First-principles data

With r2SCAN, we obtain for manganese gallium selenide in No. 121 an avg. spin mag. moment per Mn (own + induced) of 5 Bohr magnetons. With r2SCAN+U, we obtain for Mn4CrF10 in No. 166 an avg. spin mag. moment per Cr (own + induced) of 4 Bohr magnetons. Calculations on NaGd2CuS4 in No. 63 with r2SCAN yield an avg. spin mag. moment per Gd (own + induced) of 7 Bohr magnetons. With r2SCAN, we obtain for RuZn2 in I41/amd an avg. spin mag. moment per Ru (own + induced) of 0.95 Bohr magnetons. Calculations on RbCr(C2O4)2·2H2O in No. 12 with r2SCAN+U yield an avg. spin mag. moment per Cr (own + induced) of 3 Bohr magnetons. With r2SCAN, we obtain for SrRuO4F in No. 12 an avg. spin mag. moment per Ru (own + induced) of 1 Bohr magnetons. With r2SCAN+U, we obtain for Na2Ni3Cl8 in R-3m an avg. spin mag. moment per Ni (own + induced) of 2 Bohr magnetons. With r2SCAN, we obtain for Ba2InTiO6 in No. 225 an avg. spin mag. moment per O (own + induced) of 0.17 Bohr magnetons. With r2SCAN, we obtain for GdMoO4Cl in No. 12 an avg. spin mag. moment per Gd (own + induced) of 7 Bohr magnetons. With r2SCAN, we obtain for TlVF2 in No. 166 an avg. spin mag. moment per V (own + induced) of 2.97 Bohr magnetons. Calculations on CaRhAsO6 in No. 163 with r2SCAN yield an avg. spin mag. moment per Rh (own + induced) of 1.99 Bohr magnetons. With r2SCAN, we obtain for V2MoRh in P4/mmm an avg. spin mag. moment per V (own + induced) of 0.37 Bohr magnetons. With r2SCAN+U, we obtain for Cu2PdO4 in C2/m an avg. spin mag. moment per Cu (own + induced) of 1 Bohr magnetons. With r2SCAN, we obtain for Ca2CoIrO6 in No. 2 an avg. spin mag. moment per Co (own + induced) of 3.01 Bohr magnetons and an avg. spin mag. moment per Ir (own + induced) of 2.55 Bohr magnetons. Calculations on MnCr2MoO8 in Cmmm with r2SCAN yield an avg. spin mag. moment per Mn (own + induced) of 3.44 Bohr magnetons and an avg. spin mag. moment per Cr (own + induced) of 2.77 Bohr magnetons. Calculations on NbNi4Pd in F-43m with r2SCAN yield an avg. spin mag. moment per Ni (own + induced) of 0.21 Bohr magnetons. With r2SCAN+U+rVV10, we obtain for GdCrI6 in No. 5 an avg. spin mag. moment per Gd (own + induced) of 7 Bohr magnetons and an avg. spin mag. moment per Cr (own + induced) of 3 Bohr magnetons. With r2SCAN, we obtain for Ag2CoF6 in No. 136 an avg. spin mag. moment per Co (own + induced) of 2.99 Bohr magnetons. Calculations on TiIBr2 in No. 38 with r2SCAN+U+rVV10 yield an avg. spin mag. moment per Ti (own + induced) of 1 Bohr magnetons. Calculations on CuNiGaF6 in No. 163 with r2SCAN+U yield an avg. spin mag. moment per Ni (own + induced) of 2 Bohr magnetons. With r2SCAN+U, we obtain for MgMnO3 in No. 62 an avg. spin mag. moment per Mn (own + induced) of 3 Bohr magnetons. Calculations on Hf2VCr3 in R-3m with r2SCAN yield an avg. spin mag. moment per V (own + induced) of 0.66 Bohr magnetons and an avg. spin mag. moment per Cr (own + induced) of 1.09 Bohr magnetons. With r2SCAN+U, we obtain for La3Al2TiO9 in No. 12 an avg. spin mag. moment per Ti (own + induced) of 1 Bohr magnetons. Calculations on YTiSb in No. 139 with r2SCAN yield an avg. spin mag. moment per Ti (own + induced) of 1.84 Bohr magnetons. Calculations on Y4SnSb2 in I-42d with r2SCAN yield an avg. spin mag. moment per Y (own + induced) of 0.49 Bohr magnetons. Calculations on Pb2MnF11 in No. 72 with r2SCAN yield an avg. spin mag. moment per Mn (own + induced) of 4 Bohr magnetons. With r2SCAN+U, we obtain for Fr2NaNiF6 in I4/mmm an avg. spin mag. moment per Ni (own + induced) of 1 Bohr magnetons. Calculations on RbOsH2Br8 in No. 2 with r2SCAN+rVV10 yield an avg. spin mag. moment per Os (own + induced) of 3 Bohr magnetons. With r2SCAN+rVV10, we obtain for C5H4CuO4 in No. 92 an avg. spin mag. moment per Cu (own + induced) of 1 Bohr magnetons. With r2SCAN, we obtain for K4ReO5 in I4 an avg. spin mag. moment per Re (own + induced) of 1 Bohr magnetons. Calculations on NiV2Se4 in C2/m with r2SCAN (remark: With all its spins parallel, the crystal lies 20 meV per spin above this order in r2SCAN, which is far more than in the model. So its spins don't follow the model, and none of these values can be relied on) yield an avg. spin mag. moment per Ni (own + induced) of 1.52 Bohr magnetons and an avg. spin mag. moment per V (own + induced) of 1.97 Bohr magnetons. With r2SCAN+U, we obtain for ordered Ba0.5Ca0.5CoF4 in No. 2 an avg. spin mag. moment per Co (own + induced) of 3 Bohr magnetons.